[r2SCAN] TiAgAl (P63/mmc): heat of formation = -0.17 eV/atom
[SG4] BaNiSn3 (I4mm), +2% biaxial strain in the (001) plane, other dimensions held: theoretical energy gap = 0.00 eV
[PBEsol] CaPd2Pb (Immm): density = 9.860 g cm⁻³, mean nearest-neighbour (NN) spacing = 2.924 Å, mean Pb–neighbor distance (6 nearest neighbors) = 2.928 Å
[SevenNet-0 (machine-learned potential)] Ba4Cu (Pm-3m), on the lattice of Ba4Pt (remark: without LO-TO splitting): highest optical phonon frequency at Γ = 101 cm⁻¹
[PBEsol] orthorhombic Al2B3P5 (Imm2): heat of formation = -0.31 eV/atom
[HSE06] AgAsO3 (C2/m): conduction-band effective mass = 0.31 m_e
[MACE-MPA-0 (machine-learned potential)] orthorhombic CdSiPSb (I212121): Voigt–Reuss–Hill shear modulus = 17.96 GPa, Young's modulus E in the Hill approximation = 48.62 GPa, Poisson's ratio (Voigt–Reuss–Hill average) = 0.353, longitudinal wave speed cL in a polycrystal = 4.117 km s⁻¹, transverse wave speed cT in a polycrystalline solid = 1.961 km s⁻¹, ΘD (elastic) = 221.5 K
[LDA] orthorhombic BaSi (Cmcm) (remark: doubtful): avg. Fermi velocity vF = 3.172 10⁵ m/s